Within HSE, trigonal MnAl35ON35 (space group P3m1) is found to have a computed bandgap of 3.91 eV.